We ran HSE06 on NaCl-type ytterbium monoselenide and found that its computed Eg (direct) is 1.374 eV.
When Bi1 O3 Ru1 (space group R3c) ((0001)-plane biaxial strain: +1.6%, cell clamped out of plane) is calculated with MACE-MPA-0 (machine-learned potential), the E(ε) − E(0) is 6.936 meV atom⁻¹ and the average in-plane normal stress (+ tensile, − compressive) is 5.192 GPa.